DFT (LDA) gives AgZrTa (Cmme) (remark: doubtful: it includes the strain energy of another functional's geometry) a formation enthalpy of 0.01 eV per atom.
hybrid DFT (HSE06) gives LaGaAl (P6$_{3}$/mmc, no. 194) (remark: without LO-TO splitting) a maximum zone-center phonon frequency (no LO-TO splitting) of 336 1/cm.
PET-OMat-S (machine-learned potential) predicts that Ca$_{2}$Zn$_{2}$SiGe (C2/m, no. 12) has a G$_{VRH}$ of 34.68 GPa, an E$_{Hill}$ of 82.92 GPa, a highest zone-center phonon frequency of the computed cell of 308.9 1/cm, an energy of mixing ΔE$_{mix}$ (reference states: CaZnSi and CaZnGe, both in space group P63/mmc) of 0.557 meV/atom, a polycrystalline Poisson's ratio ν (Hill average) of 0.196 and a longitudinal wave speed c$_{L}$ in a polycrystal of 4.774 km/s.
DFT-PBEsol gives BaSrCa2Bi2O (I4mm) a formation enthalpy of -1.60 eV per atom.